Calculations on K$_2$MnTe$_2$ (Ibam) (absolute temperature 300 K) with r²SCAN+rVV10 yield a median speed of heat-carrying phonons along the lowest-κ direction of 1.1 km/s and a τ$_{median}$ of heat carriers along the axis of smallest κ of 15 ps. With r²SCAN+U, we obtain for NiMn$_4$O$_8$ (C2/m) (absolute temperature 600 K) a median velocity of phonons carrying heat along the best-conducting direction of 3.9 km/s and a median relaxation time of heat-carrying phonons along the highest-κ direction of 2.9 ps. Calculations on Ta$_3$S$_2$ (Aem2) (absolute temperature 300 K) with r2SCAN meta-GGA yield a median speed of heat-carrying phonons along the lowest-κ direction of 1.7 km/s and a τ$_{median}$ of heat carriers along the axis of smallest κ of 59 ps. With r2SCAN meta-GGA, we obtain for Na$_2$Pd$_3$O$_4$ (Immm) (absolute temperature 600 K) a median velocity of phonons carrying heat along the best-conducting direction of 2.4 km/s and a median relaxation time of heat-carrying phonons along the highest-κ direction of 4.8 ps. Calculations on K$_2$B$_2$Se$_7$ (C2/c) (absolute temperature 300 K) with r²SCAN+rVV10 yield a median speed of heat-carrying phonons along the lowest-κ direction of 1.0 km/s and a τ$_{median}$ of heat carriers along the axis of smallest κ of 16 ps. Calculations on Ba2FeO3F (P4/nmm) (at 600 K) with r²SCAN+U yield a median speed of heat-carrying phonons along the lowest-κ direction of 2.0 km/s and a τ$_{median}$ of heat carriers along the axis of smallest κ of 10 ps. With r2SCAN meta-GGA, we obtain for Ba$_2$Cu(BO$_3$)$_2$ (C2/m) (absolute temperature 300 K) a median velocity of phonons carrying heat along the best-conducting direction of 2.5 km/s and a median relaxation time of heat-carrying phonons along the highest-κ direction of 3.0 ps. Calculations on Zr2Se3S (Pmn21) (at 600 K) with r²SCAN+rVV10 yield a median speed of heat-carrying phonons along the lowest-κ direction of 1.4 km/s and a τ$_{median}$ of heat carriers along the axis of smallest κ of 26 ps.